DFT results

Task: estimate the r²SCAN result for Y4N3 in #12.
Answer: shear modulus G 87 GPa and Young's modulus of elasticity 211 GPa

Task: estimate the r²SCAN result for Y3Pt2Ge3 in #63.
Answer: magnetic moment 0.00 μB per atom

Q: What does r²SCAN give for ZnBeO2 in #122?
A: The single-particle level of the hole polaron measured from the VBM is 0.95 eV and the self-trapping energy E_ST of a hole is 0.22 eV.

Task: estimate the a learned potential, on slabs that it relaxed and DFT didn't result for Co8Pt in I4/mmm.
Answer: weighted surface energy ⟨γ⟩ from the Wulff construction (slabs optimised with an ML potential, not with DFT) 2.54 J m⁻², fractional contribution of the dominant facet family to the Wulff surface area, using MLFF-relaxed rather than DFT-relaxed slabs 52 %, flatness of the Wulff construction from slabs optimized with a machine-learned interatomic potential and not with DFT 1, elongation of the equilibrium crystal shape from slabs relaxed with a machine-learned potential rather than DFT 1 and sphericity of the equilibrium crystal shape from slabs relaxed with a machine-learning potential rather than DFT 0.95

Task: estimate the r2SCAN+rVV10 result for Cu2CdSnTe2S2 in C2.
Answer: incompressibility 62 GPa

Task: estimate the r²SCAN result for the Mn2RhTi2S8 (20-1) surface in #12.
Answer: workfunction 5.22 eV

Task: estimate the HSE result for LaBi3Te6 in #11.
Answer: calculated E_g (direct) 1.14 eV and calculated SOC-corrected band gap 0.26 eV

Q: What does r²SCAN give for the CuAl2-type dimanganese boride (321) surface?
A: The γ_surf is 2.70 J m⁻².

Q: What does r²SCAN give for Ca2BiMnO6 in #36?
A: The volumetric mass density is 5.04 g/cm³, the energy relative to the most stable decomposition products is -2 meV/atom and the cohesive energy (E_coh) is 5.00 eV atom⁻¹.

Q: What does r²SCAN give for Cr23C6-type Fe23B6?
A: The volumetric mass density is 7.44 g/cm³, the energy relative to the most stable decomposition products is 33 meV/atom, the cohesive energy (E_coh) is 5.10 eV atom⁻¹ and the DOS(E_F) is 0.51 per eV per atom.
Measurements on it find a density of 7.38 g/cm³ (theoretical density).

Q: What does HSE06 with spin-orbit coupling where it matters, over all directions give for PrTiSbO6 in #149 (remark: without spin-orbit coupling)?
A: The effective mass of electrons is 0.99 m_0.

Task: estimate the HSE result for NaBi5Nb4O18 in #8.
Answer: calculated E_g (direct) 4.28 eV, volumetric mass density 7.48 g/cm³ and energy relative to the most stable decomposition products 1 meV/atom
Experiment gives Na0.5Bi2.5Nb2O9 (alloy, Aurivillius, Cmc21) an optical gap of 3.46 eV (ceramic, 298 K, Tauc-Lorentz gap, spectroscopic ellipsometry).